Calculations on interstitial N next to interstitial N in wurtzite GaN (space group P63mc) (charge +2, Cs symmetry, atom: one of the defect's two N, with 2 N and 1 Ga as neighbours) with DFT-r2SCAN (remark: the defect has a further local mode, which wasn't calculated) yield an on-site IFC along the stiffest principal axis (rest of the lattice fixed) of 60.6 eV/Å², an on-site IFC (intermediate axis, other atoms fixed) of 48.6 eV/Å² and an on-site force constant along the softest direction (all other atoms fixed) of 9.36 eV/Å².

With DFT-r2SCAN, we obtain for P incorporated on the Si sublattice next to C incorporated on the Si sublattice (P_Si–C_Si) in beta-Si₃N₄ (charge 0, C1 symmetry, atom: the defect's C, with 3 N as neighbours) an on-site IFC along the stiffest principal axis (rest of the lattice fixed) of 36.7 eV/Å², an on-site IFC (intermediate axis, other atoms fixed) of 34.3 eV/Å² and an on-site force constant along the softest direction (all other atoms fixed) of 6.81 eV/Å².

Calculations on C incorporated on the O sublattice next to C incorporated on the O sublattice (C_O–C_O) in monoclinic HfO₂ (charge -1, at a 4-fold site of O and a 3-fold site of O, C1 symmetry, atom: the other of the defect's two C, with 1 C and 3 Hf as neighbours) with DFT-r2SCAN yield an on-site IFC along the stiffest principal axis (rest of the lattice fixed) of 31.8 eV/Å², an on-site IFC (intermediate axis, other atoms fixed) of 24.8 eV/Å² and an on-site force constant along the softest direction (all other atoms fixed) of 6.51 eV/Å².

With DFT-r2SCAN, we obtain for Sb at a substitutional site next to B at a substitutional site (Sb_Si–B_Si) in Si (charge 0, C3v symmetry, atom: the defect's B, with 3 Si and 1 Sb as neighbours) an on-site IFC along the stiffest principal axis (rest of the lattice fixed) of 13.8 eV/Å², an on-site IFC (intermediate axis, other atoms fixed) of 13.8 eV/Å² and an on-site force constant along the softest direction (all other atoms fixed) of 10.2 eV/Å².

With DFT-r2SCAN, we obtain for an interstitial B atom (Bᵢ) in 4H-SiC (space group P6₃mc) (4H polytype, charge +3, C3v symmetry, atom: the defect's B, with 4 C and 6 Si as neighbours) an on-site IFC along the stiffest principal axis (rest of the lattice fixed) of 11.1 eV/Å², an on-site IFC (intermediate axis, other atoms fixed) of 11.0 eV/Å² and an on-site force constant along the softest direction (all other atoms fixed) of 10.8 eV/Å².

With DFT-r2SCAN, we obtain for P incorporated on the Si sublattice next to B incorporated on the Si sublattice (P_Si–B_Si) in α-quartz SiO₂ (space group P3₂21) (charge +1, C1 symmetry, atom: the defect's P, with 4 O as neighbours) an on-site IFC along the stiffest principal axis (rest of the lattice fixed) of 71.8 eV/Å², an on-site IFC (intermediate axis, other atoms fixed) of 64.5 eV/Å² and an on-site force constant along the softest direction (all other atoms fixed) of 59.0 eV/Å².

Calculations on an O-on-N antisite next to a N-on-O antisite (O_N–N_O) in Si₂N₂O (space group Cmc2₁) (charge 0, C1 symmetry, atom: the defect's N, with 2 Si as neighbours) with DFT-r2SCAN yield an on-site IFC along the stiffest principal axis (rest of the lattice fixed) of 76.2 eV/Å², an on-site IFC (intermediate axis, other atoms fixed) of 10.2 eV/Å² and an on-site force constant along the softest direction (all other atoms fixed) of 4.77 eV/Å².

With DFT-r2SCAN, we obtain for C on O's site next to interstitial H in α-Al2O3 (space group R-3c) (charge +3, C1 symmetry, atom: the defect's C, with 1 H, 2 O and 2 Al as neighbours) an on-site IFC along the stiffest principal axis (rest of the lattice fixed) of 53.0 eV/Å², an on-site IFC (intermediate axis, other atoms fixed) of 28.3 eV/Å² and an on-site force constant along the softest direction (all other atoms fixed) of 20.3 eV/Å².

Calculations on Si incorporated on the Ga sublattice next to N incorporated on the O sublattice (Si_Ga–N_O) in InGaZnO₄ (space group P2/m) (Ga and Zn ordered in rows, charge 0, C1 symmetry, atom: the defect's Si, with 3 O and 1 N as neighbours) with DFT-r2SCAN yield an on-site IFC along the stiffest principal axis (rest of the lattice fixed) of 41.3 eV/Å², an on-site IFC (intermediate axis, other atoms fixed) of 37.1 eV/Å² and an on-site force constant along the softest direction (all other atoms fixed) of 30.7 eV/Å².